DFT results

Q: What does HSE06 on r2SCAN geometries (VASP) give for Sb on Si's site at the coherent twin boundary on (111) in Si in Fd-3m (charge +1) (remark: not checked against measurements)?
A: The ΔE_seg (site adjacent to the fault plane, nearest position, negative = segregation favored) is -0.041 eV.